First-principles data

At the SevenNet-l3i5 (machine-learned potential) level, the MnCo₅Zn₂(100) surface (space group I4/mmm, no. 139) (6.0 Å slab) shows a specific surface energy of 1.4 J/m².